| Crystal | System | Functional | Remark | out-of-plane IR intensity per cell [km/mol] |
|---|---|---|---|---|
| hydroxylated α-cristobalite SiO2(101) (single silanols, 4.9 OH/nm²) | band of the bend of OH bonded to Si (the higher in wavenumber of 2 such; one mode per cell) at the reacting site after the step Ge-O-H* + Hf(NMe2)4 → Ge-O-Hf(NMe2)3* + HNMe2 (earlier: GeCl4 binds at O-H and loses Cl as HCl, then H2O replaces the grafted group's Cl with OH, releasing HCl (three times)), 1.6 nm² supercell | PBEsol | not checked against measurements; the product may have lower forms | 160 |
| H-saturated Si(100)-2×1 (two H per dimer, one on each Si) | band of the Si-H stretch of SiH bonded to three Si (5 modes per cell) at the reacting site before the step Si-H* + Hf(MeCp)2Me(OMe) → Si-Hf(MeCp)2(OMe)* + CH4, 1.2 nm² supercell | rev-vdW-DF2 | not checked against measurements | 86 |
| β-Si3N4(0001) with 6.0 OH and 6.0 NH per nm² | band of the N-H stretch of hydrogen-bonded NH bonded to two Si (one mode per cell) at the reacting site before the step O-H* + SiMe3(NMe2) → O-SiMe3* + HNMe2, 1.5 nm² cell | PBEsol | not checked against measurements | 6.7 |